First-principles data

MnAlSi (space group P3112), no spin | GGA-PBE | density 4.97 g/cm³ | cohesive energy 4.33 eV/atom
RuHfTe (space group F-43m), NM calculation | GGA-PBE | density 10.82 g/cm³ | cohesive energy 5.79 eV/atom | states at Fermi level 0.01 per eV per atom
corundum-type cobaltic oxide | r²SCAN | density 6.54 g/cm³ | energy above competing phases -50 meV/atom | cohesive energy 4.92 eV/atom; vs experiment: Co2O3 (phase not stated): density = 5.18 g/cm³ (given as specific gravity)
Ni3Ti (space group R-3m) | r²SCAN | density 8.17 g/cm³ | cohesive energy 5.12 eV/atom | states at Fermi level 0.228 per eV per atom
GaLa2KS5 (space group I4/mcm) | r2SCAN+rVV10 | density 4.17 g/cm³ | energy above competing phases 50 meV/atom | cohesive energy 5.00 eV/atom
wolframite-type ferric vanadate | r2SCAN+U | density 4.76 g/cm³ | energy above competing phases 30 meV/atom; vs experiment: FeVO4 (P-1): density = 3.68 g/cm³
Rb3(OH)3·2H2O (space group Pm) | GGA-PBEsol | density 3.12 g/cm³
AlVCo2 (space group Fm-3m) | r²SCAN | density 6.95 g/cm³ | energy above competing phases -81 meV/atom | cohesive energy 4.87 eV/atom | states at Fermi level 0.28 per eV per atom